rev-vdW-DF2 gives 2H-tantalum disulfide a density of 6.94 g/cm3, a decomposition energy (negative if stable) of 6 meV per atom and an electronic DOS g(E_F) of 0.83 per eV per atom. When it is measured, the density is 6.86 g/cm³ (hexagonal).
r2SCAN+rVV10 gives SrAu₂Sb₂ (space group P2₁/m) a density of 9.49 g/cm3, a decomposition energy (negative if stable) of 43 meV per atom, an E_coh per atom of 3.61 eV/atom and an electronic DOS g(E_F) of 0.26 per eV per atom.
DFT (r2SCAN) predicts that Ti4Al2ON (space group P-3m1) has a density of 4.41 g/cm3, a decomposition energy (negative if stable) of 38 meV per atom, an E_coh per atom of 5.63 eV/atom and an electronic DOS g(E_F) of 0.61 per eV per atom.
DFT (r2SCAN) gives TaNi₇ (space group I4/mmm) a density of 10.89 g/cm3, a decomposition energy (negative if stable) of 46 meV per atom, an E_coh per atom of 5.19 eV/atom and an electronic DOS g(E_F) of 1.22 per eV per atom.
DFT (r2SCAN) gives Si(CN₂)₂ (silicon dicarbodiimide) (space group Pn-3m) a density of 1.23 g/cm3, a decomposition energy (negative if stable) of 222 meV per atom and an E_coh per atom of 5.79 eV/atom.
DFT (r2SCAN) gives Mg₂Pb (magnesium plumbide) (space group P-62m) a density of 5.77 g/cm3, a decomposition energy (negative if stable) of 71 meV per atom, an E_coh per atom of 2.18 eV/atom and an electronic DOS g(E_F) of 0.27 per eV per atom. In experiments on Mg2Pb (antifluorite, Fm-3m), the density is 5.1 g/cm³.
r2SCAN+U predicts that NiVO4 (space group Cmcm) has a density of 4.30 g/cm3.
DFT (r2SCAN) gives Ti₅C₃As₂ (space group R-3m) a density of 5.60 g/cm3, a decomposition energy (negative if stable) of 6 meV per atom, an E_coh per atom of 6.21 eV/atom and an electronic DOS g(E_F) of 0.60 per eV per atom.
DFT (r2SCAN) predicts that ZrPtGe (space group Pnma) has a density of 11.60 g/cm3, a decomposition energy (negative if stable) of 58 meV per atom, an E_coh per atom of 6.15 eV/atom and an electronic DOS g(E_F) of 0.07 per eV per atom.
DFT (r2SCAN) predicts that V₂GaC MAX phase has a density of 6.44 g/cm3, a decomposition energy (negative if stable) of -57 meV per atom and an electronic DOS g(E_F) of 0.59 per eV per atom. In the lab, it shows a density of 6.39 g/cm³ (theoretical density from lattice parameters).
r2SCAN+rVV10 predicts that Cs₂NaScI₆ (space group Fm-3m) has a density of 4.33 g/cm3, a decomposition energy (negative if stable) of 13 meV per atom and an E_coh per atom of 3.15 eV/atom.
r2SCAN+rVV10 gives Tl₂Sb₃Te₆ (space group R-3m) a density of 7.11 g/cm3, a decomposition energy (negative if stable) of 20 meV per atom, an E_coh per atom of 2.74 eV/atom and an electronic DOS g(E_F) of 0.51 per eV per atom.